Calculated properties

## Fe₃CoPdMn [No. 156], at 10 GPa
r²SCAN results
magnetic moment: 2.33 μB per atom

## Pb₃Ti₂O₅F₄ [No. 139]
HSE results
computed smallest direct gap: 3.348 eV